First-principles data

Hf₅CrN₆ (space group C2/m, no. 12)
functional: r²SCAN
remark: not the ground state; doubtful: it includes the strain energy of another functional's geometry
ΔEf: -1.69 eV per atom

ScBiS₂ (space group C2/c, no. 15)
functional: r²SCAN+SOC
remark: doubtful: it includes the strain energy of another functional's geometry
ΔEf: -1.44 eV per atom

Mn₂Fe₂CoNi₃ (space group Fmmm, no. 69)
functional: PET-OMat-S (machine-learned potential)
remark: doubtful: the cells may differ in a second way, such as a distortion that only some of them made, so their differences needn't come from the stated change
ΔEf: 0.00 eV per atom

Sc₅PdIn₄ (space group P4/mmm, no. 123)
functional: r²SCAN
ΔEf: -0.62 eV per atom

NbAlN (space group P4/nmm)
functional: HSE
ΔEf: -0.60 eV per atom

Na2H4InO4Br (space group P4/nmm)
functional: SevenNet-l3i5+D3(BJ) (machine-learned potential)
ΔEf: -1.38 eV per atom

CaGaP₂O₈ (space group C2/m, no. 12)
functional: GGA-PBEsol
ΔEf: -2.34 eV per atom

Pb₃Mg₃SSe₅ (space group P3m1, no. 156)
functional: HSE
ΔEf: -0.96 eV per atom

Co₃PdNi₂ (space group P2/m, no. 10)
functional: r²SCAN+rVV10
ΔEf: 0.03 eV per atom

ordered Cd₀.₂Zn₀.₈S₀.₄Se₀.₆ (space group Imm2, no. 44)
functional: TM
remark: doubtful: it includes the strain energy of another functional's geometry
ΔEf: -0.63 eV per atom

K₂OsRuF₁₂ (space group C2, no. 5)
functional: SevenNet-0 (machine-learned potential)
ΔEf: -2.09 eV per atom

ordered Zn₀.₂₅Cd₀.₇₅S (space group I-42m, no. 121)
functional: r²SCAN
ΔEf: -0.84 eV per atom

CuZnO₂ (space group I4₁/amd, no. 141)
functional: GGA-PBEsol
remark: doubtful
ΔEf: -0.91 eV per atom

SrMnAlIn2 (space group P4/mmm)
functional: PET-OMat-S (machine-learned potential)
remark: not the ground state
ΔEf: -0.13 eV per atom

Se₂Cl (space group C2/m, no. 12)
functional: DFT-LDA
ΔEf: -0.23 eV per atom

W₂Ru₇Pt (space group P3m1, no. 156)
functional: BLYP
remark: doubtful: it includes the strain energy of another functional's geometry
ΔEf: 0.09 eV per atom

K2Se5 (space group C2/m)
functional: WC
ΔEf: -0.67 eV per atom

Ag2CuIn2 (space group I4/mmm)
functional: LAK
remark: doubtful: it includes the strain energy of another functional's geometry
ΔEf: 0.14 eV per atom

tungsten digermanide (space group P6₂22, no. 180)
functional: GGA-PBEsol
ΔEf: 0.06 eV per atom

PbLa₂O₄ (space group Cmcm, no. 63)
functional: r²SCAN
ΔEf: -2.90 eV per atom

ordered Ga₀.₂Al₀.₈P₀.₈As₀.₂ (space group R3m, no. 160)
functional: r²SCAN
ΔEf: -0.67 eV per atom

Ca₂CO₄ (space group Pnma, no. 62)
functional: GGA-PBEsol
ΔEf: -2.44 eV per atom

Pb₄Zr₃O₁₀ (space group I4/mmm, no. 139)
functional: HSE
ΔEf: -2.33 eV per atom

CoAuInSb (space group P-1, no. 2)
functional: r²SCAN
ΔEf: 0.01 eV per atom